Computed values

With r²SCAN+D4, we obtain for monoclinic Sb$_4$Se$_3$Te$_3$ [Pm] (remark: doubtful: the gap is so narrow that the bands may be inverted) a harmonic mean of the directional hole effective masses of 0.064 m_0.